Simulation summary

| Crystal | Symmetry | Theory | Remark | Formation energy [eV atom⁻¹] |
|---|---|---|---|---|
| TiAuGa | F-43m | DFT (PBEsol) | - | -0.43 |
| zinc pyroarsenate | C2/c, #15 | DFT (PBEsol) | - | -1.35 |
| TiZrSn₂Sb₂ (titanium zirconium tin antimonide) | P4mm, #99 | DFT-LDA | doubtful: it includes the strain energy of another functional's geometry | -0.44 |
| Ga₄NP₃ | P4̄m2, #115 | DFT (PBEsol) | - | -0.31 |
| CsRb₂WO₃F₃ | R3, #146 | DFT (PBEsol) | - | -2.57 |
| NbRu₅Al₄ intermetallic | P4/mmm, #123 | BEEF-vdW | - | -0.64 |
| cubic perovskite BaNbO3 | Pm-3m | AM05 | doubtful: it includes the strain energy of another functional's geometry | -3.07 |
| Hf2SnS4TeSe | Cm | r2SCAN-L | doubtful: it includes the strain energy of another functional's geometry | -1.17 |
| MgBe3H4F4 | C2 | r2SCAN meta-GGA | - | -1.77 |
| ZnSnS₃ (zinc tin sulfide) | R3̄, #148 | DFT-LDA | doubtful: it includes the strain energy of another functional's geometry | -0.57 |
| BeZn₂Te₃ (beryllium zinc telluride) | Cc, #9 | HSE06 hybrid DFT | - | -0.57 |
| Ca₃LaCd₄Si₄ (calcium lanthanum cadmium silicide) | C2/m, #12 | r2SCAN meta-GGA | - | -0.43 |
| WPt₂Cu intermetallic | P4/mmm, #123 | TM | - | -0.24 |
| NiTa | P4/nmm | DFT-LDA | - | -0.25 |
| YInSe₂ (yttrium indium selenide) | R3m, #160 | DFT-LDA | doubtful: it includes the strain energy of another functional's geometry | -1.25 |
| Sr4BiTeSBr | I-4m2 | rVV10 | - | -1.74 |